## BaIn2P2 [P63/mmc]
DFT-PBEsol results
bulk elastic modulus: 54 GPa

## Sn2CdSeTe2 [P3m1]
DFT-PBEsol results
bulk elastic modulus: 53 GPa

## YAlN2 [P3m1]
DFT-PBEsol results
bulk elastic modulus: 138 GPa

## ordered Ta0.5Nb0.5P [P-6]
PET-OMat-S (machine-learned potential) results
bulk elastic modulus: 141 GPa